Computed values

Cs₃PO₂S₂ (Imm2); DFT (PBEsol); heat of formation -1.62 eV per atom
MgCuNi₂C (P4/mmm); PET-OMat-S (machine-learned potential); heat of formation -0.05 eV per atom
RbScTe2 (P-3m1); MS2; heat of formation -1.32 eV per atom
Sc4SnO2Se (P-6m2); HSE06 hybrid DFT; heat of formation -1.98 eV per atom
Na₂CdPbS₂Se₂ (Fmm2); PET-OMAD-S (machine-learned potential); heat of formation -0.58 eV per atom
NbW₃RuC₅ (P3m1); HSE06 hybrid DFT (remark: doubtful: it includes the strain energy of another functional's geometry); heat of formation -0.05 eV per atom
Co₅Al (Cmmm); DFT (PBEsol); heat of formation -0.13 eV per atom
Ag₆TeSe₆ (R3̄m); r2SCAN meta-GGA; heat of formation -0.02 eV per atom